Simulation summary

At the PBE0@PBE level, a 2D sheet of Pb₃SnO₄ (space group Pm, #6) (N = 2 layers) (remark: doubtful) shows an ionization potential of 6.03 eV.
According to SCAN, a neutral missing O atom (VO) (site 4 of 7) in K₃B₂Ta₂NbO₁₂ (space group Amm2, #38) (supercell of 40 atoms) has a net spin moment of the cell of 2 μB and a largest spin moment on one atom of 0.552 μB.